Crystal; Space group; Functional; Remark; Maximum phonon frequency [1/cm]; Highest zone-centre LO frequency [1/cm]
K2NaCrF6; Fm-3m, No. 225; r2SCAN+U; has imaginary modes; 612; 611